Si dangling bond with mixed back-bonding (two O, one Si) near SiO2-covered Si(110), 1.4 Å into the amorphous SiO2 from interface 1, total charge 0, reaction: Si-H → bare Si + H on a nearby anion
functional: HISS + transition-state theory with a kT/h prefactor
remark: one path at one site in one model; the same calculation in HSE06 missed its lab check
log10 of the ZPE-corrected forward rate constant in s⁻¹ at 125 °C: -33.5
log10 of the ZPE-corrected forward rate constant in s⁻¹ at 400 °C: -14.3
log10(k_reverse [s⁻¹]) at 125 °C, incl. ZPE: 2.3
log10(k_reverse [s⁻¹]) at 400 °C, incl. ZPE: 6.9

a Ga dangling bond (backed by three N) near the interface of Si3N4 on the polar faces of GaN, 0.6 Å into the GaN from interface 1, the Ga face, (0001), of GaN against Si3N4, total charge +1, reaction: Ga-H + H on an anion → bare Ga + H2
functional: HISS + transition-state theory with a kT/h prefactor
remark: one path at one site in one model; not checked against measurements
log10 of the ZPE-corrected forward rate constant in s⁻¹ at 125 °C: -3.9
log10 of the ZPE-corrected forward rate constant in s⁻¹ at 400 °C: 3.2
log10(k_reverse [s⁻¹]) at 125 °C, incl. ZPE: 7.4
log10(k_reverse [s⁻¹]) at 400 °C, incl. ZPE: 9.9

near-interface oxygen vacancy in a-Al2O3/a-In3GaZn2O8, 5.1 Å into the amorphous Al2O3 from interface 2, total charge +1, reaction: H in the O vacancy → the vacancy + H on a nearby anion
functional: HSE06 + transition-state theory with a kT/h prefactor
remark: one path at one site in one model; not checked against measurements
log10 of the ZPE-corrected forward rate constant in s⁻¹ at 125 °C: -14.1
log10 of the ZPE-corrected forward rate constant in s⁻¹ at 400 °C: -2.8
log10(k_reverse [s⁻¹]) at 125 °C, incl. ZPE: 5.2
log10(k_reverse [s⁻¹]) at 400 °C, incl. ZPE: 8.6

normal Hf-O bond near the interface of a-HfO2 on a-SiO2, 2.1 Å into the amorphous HfO2 from interface 1, total charge 0, reaction: among the atoms of Hf-O + NH3, a step that breaks Hf-O, Hf-O, Hf-O, Hf-O, Hf-O, Hf-O, Hf-O and N-H and forms Hf-O, Hf-N, Hf-O and O-H
functional: HISS + transition-state theory with a kT/h prefactor
remark: one path at one site in one model; a more direct path may be much lower; an end point may not be fully relaxed; more than one step, with one saddle converged; not checked against measurements
log10 of the ZPE-corrected forward rate constant in s⁻¹ at 125 °C: -20.0
log10 of the ZPE-corrected forward rate constant in s⁻¹ at 400 °C: -6.3

normal Hf-O bond near the interface of a-HfO2 on a-InGaZn4O7, 1.7 Å into the amorphous HfO2 from interface 2, total charge 0, reaction: Hf-O + H2 → Hf-H + H-O
functional: r2SCAN+rVV10 + transition-state theory with a kT/h prefactor
remark: one path at one site in one model; not checked against measurements
log10 of the ZPE-corrected forward rate constant in s⁻¹ at 125 °C: 9.7
log10 of the ZPE-corrected forward rate constant in s⁻¹ at 400 °C: 11.3
log10(k_reverse [s⁻¹]) at 125 °C, incl. ZPE: 7.1
log10(k_reverse [s⁻¹]) at 400 °C, incl. ZPE: 9.7

normal Zn-O bond near the interface of a-SiO2 on a-InGaZnO4, 0.6 Å into the amorphous SiO2 from interface 1, total charge 0, reaction: Zn-O + H2O → Zn-OH + H-O
functional: r2SCAN + transition-state theory with a kT/h prefactor
remark: one path at one site in one model; the bonds that change differ from those named; not checked against measurements
log10 of the ZPE-corrected forward rate constant in s⁻¹ at 125 °C: -11.4
log10 of the ZPE-corrected forward rate constant in s⁻¹ at 400 °C: -1.3
log10(k_reverse [s⁻¹]) at 125 °C, incl. ZPE: 10.2
log10(k_reverse [s⁻¹]) at 400 °C, incl. ZPE: 11.5

a Si dangling bond (backed by three Si) near the interface of Si2N2O on Si(001), 1.0 Å into the Si from interface 2, total charge 0, reaction: Si• + H2 → Si-H + H
functional: HSE06 + transition-state theory with a kT/h prefactor
remark: one path at one site in one model; the released atom ends up bonded, not free; an end point may not be fully relaxed; this method missed its lab check
log10 of the ZPE-corrected forward rate constant in s⁻¹ at 125 °C: 4.4
log10 of the ZPE-corrected forward rate constant in s⁻¹ at 400 °C: 8.1

regular Al-O bond near the interface of Al2O3 on Ge(001), 0.9 Å into the amorphous Al2O3 from interface 1, the upper (001) face of Ge against Al2O3, total charge 0, reaction: Al-O + H2 → Al-H + H-O
functional: HSE06 + transition-state theory with a kT/h prefactor
remark: one path at one site in one model; not checked against measurements
log10 of the ZPE-corrected forward rate constant in s⁻¹ at 125 °C: -15.8
log10 of the ZPE-corrected forward rate constant in s⁻¹ at 400 °C: -3.8

As DB [one Al, one Ga, one In back-bonded] near the Al2O3/As-terminated In0.5Ga0.5As(001) interface, 1.0 Å into the In0.5Ga0.5As from interface 2, the lower As-terminated (001) face of In0.5Ga0.5As against Al2O3, total charge 0, reaction: As• + H2 → As-H + H
functional: LC-ωPBE + transition-state theory with a kT/h prefactor
remark: one path at one site in one model; the dangling bond's spin starts on another atom; the released atom ends up bonded, not free; not checked against measurements
log10 of the ZPE-corrected forward rate constant in s⁻¹ at 125 °C: 0.2
log10 of the ZPE-corrected forward rate constant in s⁻¹ at 400 °C: 5.6
log10(k_reverse [s⁻¹]) at 125 °C, incl. ZPE: 6.7
log10(k_reverse [s⁻¹]) at 400 °C, incl. ZPE: 9.5

dangling bond on a Si atom with two Si-Ge bonds and one Si-Si bond near the interface of a HfO2/SiO2 gate stack on Si0.75Ge0.25(001) pseudomorphically strained to Si, 0.6 Å into the Si0.75Ge0.25 from interface 4, the lower (001) face of Si0.75Ge0.25 against SiO2, total charge 0, reaction: Si-H → bare Si + H on a nearby anion
functional: HISS + transition-state theory with a kT/h prefactor
remark: one path at one site in one model; the same calculation in HSE06 missed its lab check
log10 of the ZPE-corrected forward rate constant in s⁻¹ at 125 °C: -19.3
log10 of the ZPE-corrected forward rate constant in s⁻¹ at 400 °C: -5.9

SiO2/Si0.75Ge0.25(001) strained to Si, Si dangling bond (backed by two Si and one Ge, a model of the Pb1 centre) near the interface, 1.0 Å into the Si0.75Ge0.25 from interface 1, total charge 0, reaction: Si• + H2 → Si-H + H
functional: r2SCAN + transition-state theory with a kT/h prefactor
remark: one path at one site in one model; the same calculation in HSE06 missed its lab check
log10 of the ZPE-corrected forward rate constant in s⁻¹ at 125 °C: -0.9
log10 of the ZPE-corrected forward rate constant in s⁻¹ at 400 °C: 5.0

near-interface oxygen vacancy in a-HfO2/a-InGa3Zn2O8, 1.4 Å into the amorphous InGa3Zn2O8 from interface 1, total charge +1, reaction: H in the O vacancy → the vacancy + H on a nearby anion
functional: HSE06 + transition-state theory with a kT/h prefactor
remark: one path at one site in one model; not checked against measurements
log10 of the ZPE-corrected forward rate constant in s⁻¹ at 125 °C: 4.6
log10 of the ZPE-corrected forward rate constant in s⁻¹ at 400 °C: 8.2
log10(k_reverse [s⁻¹]) at 125 °C, incl. ZPE: -2.0
log10(k_reverse [s⁻¹]) at 400 °C, incl. ZPE: 4.3